| Compound | Symmetry | Method | ΔHf [eV atom⁻¹] |
|---|---|---|---|
| Be2Zn2S3Se | Pm | r2SCAN | -1.01 |